Crystal, Space group, System, Method, Remark, Substitution energy [eV]
monoclinic Al4GaInSb6, No. 6, "Pb dopant on an In site, 1 out of 4", r²SCAN, doubtful, 1.24
SrCuGe, P4/nmm, "Li substituting for Cu, 1 in 8", r²SCAN-L, doubtful: it includes the strain energy of another functional's geometry, -0.43
orthorhombic ordered BaS0.2Se0.8, No. 71, "Cl dopant on a Se site (site 2 of 2), 1 out of 20", HSE, -, 0.28
trigonal Pu2O2S, No. 164, "N dopant on a S site, 1 out of 6", r²SCAN, doubtful: it includes the strain energy of another functional's geometry, 2.12
alpha-Zn3P2, -, "Bi dopant on a Zn site (site 3 of 3), 1 out of 24", r²SCAN, -, 2.30
B3N2P, C222, "S substituting for N (site 3 of 3), 1 in 8", r²SCAN, -, 3.76
MnTe2, P-3m1, "Fe substituting for Mn, 1 in 9", LDA, doubtful: it includes the strain energy of another functional's geometry, 0.16
Zn2SiO4, I-42d, "Ge substituting for Zn, 1 in 8", r²SCAN, -, 2.68